DFT (r2SCAN) predicts that Cu substituting for Zn at an intrinsic stacking fault (ISF) on (111) in zinc sulfide (ZnS) (F-43m) (charge -1) (remark: not checked against measurements) has a dopant segregation energy at the site closest to the fault plane, taken from the side of the polar fault with the lower dopant energy, negative values meaning segregation is favored of 0.036 eV and a minimum segregation energy over sites near the planar fault, for the side of the polar fault on which the defect has the lower energy, negative if bound to the fault of 0.000 eV.